Q: What does HSE06 on r2SCAN geometries give for a Ga atom (bonded to 4 O at 1.82 to 1.94 Å) in low-density amorphous InGaZnO₄ (5.53 g/cm³) (pristine, quenched model 2) (remark: such values missed their lab check; a learned potential made the glass)?
A: The C_Q(⁷¹Ga) is 18.3 MHz.